Simulation summary

According to transition-state theory on optB88-vdW//r2SCAN+rVV10, bis(ethylcyclopentadienyl)ruthenium adsorbed on a full inhibitor layer of 3-hexyne (bound by hexyne + H* → C6H11*; 2.8 per nm²) on Cu2O(100) with 5.6 bridging OH per nm² (a model of copper's native oxide) (1.43 nm² cell, gas at 10 Pa) (remark: not checked against measurements; with estimated vibrations) has a log10 θ_eq of the intact molecule at 250 °C, neglecting reactions of -6.2.
At the transition-state theory on r2SCAN+rVV10 level, the reaction WOCl4 → WOCl3* + Cl* at a full inhibitor layer of butanethiol (bound by BuSH → C4H9S* + ½ H2; 6.1 per nm²) on clean W(110) surface (supercell area 1.48 nm², p_gas = 10 Pa) (remark: not checked against measurements; from a constrained structure, not a true saddle; the adsorbed precursor is ionized, so this holds only at about one per cell; the inhibitors move aside, over an unknown barrier; the top may be a constrained point on the way into the layer; the top of the way in, as none of the reaction's own was located; with estimated vibrations) shows an E_a(from adsorbed state, 400 °C) in the Arrhenius rate law of 3.31 eV, a log10 of the first-order pre-exponential factor for reaction of the adsorbed species in s⁻¹ at 400 °C of 12.2 and a log10 k_fwd (k_fwd in s⁻¹, adsorbed reactant) at 400 °C of -12.6.
According to HSE06-D3(BJ)//r2SCAN+rVV10, the reaction O-H* + Ru(PhEt)(Et-chd) → O-Ru(Et-chd)(PhEt·H)* (Ru(PhEt)(Et-chd) = (1-ethyl-1,4-cyclohexadiene)(ethylbenzene)ruthenium) on hydroxylated SiO2(101) in the α-cristobalite phase with 4.9 single (Q³) silanol sites per nm² (1.63 nm² supercell) (remark: not checked against measurements) has a reaction energy from the separated reactants to the adsorbed products, with the surface annealed of -0.23 eV.
At the transition-state theory on optB88-vdW//r2SCAN+rVV10 level, the reaction Ru(tmm)(CO)3 → C7H5O3Ru* + H* (by C-H scission, and then H2O leaves to the gas; Ru(tmm)(CO)3 = tricarbonyl(trimethylenemethane)ruthenium) at a full inhibitor layer of butylphosphonic acid (bound by BuPO3H2 → PC4H10O3* + H*; 2.8 per nm²) on wurtzite CoO(0001) with 5.7 bridging OH per nm² (a model of native cobalt oxide) (supercell area 1.40 nm², p_gas = 10 Pa) (remark: not checked against measurements; from a constrained structure, not a true saddle; the highest top is that of the by-product's leaving; this method nearly closes the oxide's gap; with estimated vibrations) shows a log10 of the site-normalized net reaction rate in s⁻¹ at 150 °C, with competing channels neglected of -25.9, a log10 of the site-normalized net reaction rate in s⁻¹ at 250 °C, with competing channels neglected of -21.1 and a log10 of the site-normalized net reaction rate in s⁻¹ at 350 °C, with competing channels neglected of -17.8.
According to transition-state theory on ωB97M-V//r2SCAN+rVV10, HfCl4 adsorbed on a full inhibitor layer of 1,3-dimethylimidazol-2-ylidene (bound by IMe + H* → C5H9N2*; 0.8 per nm²) on amorphous HfO2 surface bearing 6.7 OH groups per nm² (1.19 nm² supercell) (remark: not checked against measurements; one patch of a glass that a learned potential made; with estimated vibrations) has a k_B T² d ln k_des/dT for molecular desorption at 250 °C of 3.42 eV, a common logarithm of k_des in s⁻¹ for the molecularly adsorbed species leaving intact at 150 °C of -22.5, a common logarithm of k_des in s⁻¹ for the molecularly adsorbed species leaving intact at 250 °C of -14.7 and a common logarithm of k_des in s⁻¹ for the molecularly adsorbed species leaving intact at 350 °C of -9.5.
According to r2SCAN+rVV10, the reaction [C2H3O2]* + Mo(CO)6 → [C2H3O2]Mo(CO)5* + CO at a full inhibitor layer of acetic acid (bound by AcOH → C2H3O2* + ½ H2; 5.6 per nm²), less one molecule per cell, on bare TiN(100) (1.78 nm² cell) (remark: not checked against measurements; other bonds change too) has a ΔE_rxn (separated reactants → adsorbed products) of 0.20 eV.
According to rev-vdW-DF2//r2SCAN+rVV10, the reaction O-H* + Ru(chd)(CO)3 → O-Ru(CO)3(chd·H)* (Ru(chd)(CO)3 = tricarbonyl(1,3-cyclohexadiene)ruthenium) on model Ru native oxide: disordered RuO2 overlayer on Ru(0001), 3.8 OH per nm² (1.57 nm² supercell) (remark: r2SCAN+rVV10 missed its lab check on barriers; a lower, reacted state exists; its electronic state is in doubt; one patch of a glass that a learned potential made; other bonds change too) has an energy barrier with respect to the adsorbed state of 1.21 eV.
According to transition-state theory on HSE06-D3(BJ)//r2SCAN+rVV10, tricarbonyl(trimethylenemethane)ruthenium adsorbed on a full inhibitor layer of aniline (bound by aniline → C6H6N* + H*; 2.7 per nm²) on bare amorphous Al2O3 surface (1.11 nm² supercell) (remark: not checked against measurements; one patch of a glass that a learned potential made; with estimated vibrations) has a k_B T² d ln k_des/dT for molecular desorption at 250 °C of 0.97 eV, a common logarithm of k_des in s⁻¹ for the molecularly adsorbed species leaving intact at 150 °C of 6.0, a common logarithm of k_des in s⁻¹ for the molecularly adsorbed species leaving intact at 250 °C of 8.3 and a common logarithm of k_des in s⁻¹ for the molecularly adsorbed species leaving intact at 350 °C of 9.7.